DFT results

compound; system; method; result
Mg/Ta co-doped rocksalt GaN with 16.7% Mg and 8.33% Ta on the cation sites; cell and ions relaxed to zero stress, single Ga36Mg8Ta4N48 SQS cell; r²SCAN+rVV10; "effective coordination number of Ga 5.8; mean bond length of Ga 2.107 Å; effective coordination number of Ta 5.7; mean bond length of Ta 2.081 Å; effective coordination number of Mg 5.9; mean bond length of Mg 2.191 Å"
wurtzite GaN co-doped with Li (8.33% of cation sites) and Zr (16.7% of cation sites); cell and ions relaxed to zero stress, single Ga36Zr8Li4N48 SQS cell; r²SCAN+rVV10; "effective coordination number of Ga 3.9; mean bond length of Ga 1.951 Å; effective coordination number of Zr 4.0; mean bond length of Zr 2.063 Å; effective coordination number of Li 3.9; mean bond length of Li 2.070 Å"
planar-constrained hexagonal h-GaN with 8.33% of the cations replaced by In; +1% biaxial strain relative to the wurtzite phase's (0001) plane, one Ga44In4N48 SQS cell; r²SCAN+rVV10; "effective coordination number of Ga 3.1; mean bond length of Ga 1.862 Å; effective coordination number of In 3.7; mean bond length of In 2.080 Å; effective coordination number of N 3.0; mean bond length of N 1.870 Å"
wurtzite GaN co-doped with Zn (37.5% of cation sites) and Mo (12.5% of cation sites); cell and ions relaxed to zero stress, single Ga24Zn18Mo6N48 SQS cell; r²SCAN+rVV10; "effective coordination number of Ga 3.8; mean bond length of Ga 1.937 Å; effective coordination number of Zn 3.7; mean bond length of Zn 2.005 Å; effective coordination number of Mo 3.9; mean bond length of Mo 1.878 Å"
Ga,P co-doped antipolar orthorhombic Pbca Hf0.5Zr0.5O2 with 6.25% Ga and 6.25% P on the cation sites; cell and ions relaxed to zero stress, single Hf14Zr14Ga2P2O64 SQS cell; r²SCAN+rVV10; "effective coordination number of Ga 5.2; mean bond length of Ga 1.996 Å; effective coordination number of Hf 6.6; mean bond length of Hf 2.125 Å; effective coordination number of Zr 6.5; mean bond length of Zr 2.137 Å"
planar-constrained hexagonal h-GaN with 33.3% of the cations replaced by Lu; +1% biaxial strain relative to the wurtzite phase's (0001) plane, one Ga32Lu16N48 SQS cell; r²SCAN+rVV10; "effective coordination number of Ga 3.2; mean bond length of Ga 1.902 Å; effective coordination number of Lu 4.3; mean bond length of Lu 2.162 Å; effective coordination number of N 3.1; mean bond length of N 1.956 Å"
GaN, layered hexagonal, buckling suppressed by constraint, cation-site dopants Mg (25%) and Ge (25%); cell and ions relaxed to zero stress, single Ga24Mg12Ge12N48 SQS cell; r²SCAN+rVV10; "effective coordination number of Ga 3.8; mean bond length of Ga 1.967 Å; effective coordination number of Mg 4.5; mean bond length of Mg 2.096 Å; effective coordination number of Ge 3.9; mean bond length of Ge 1.904 Å"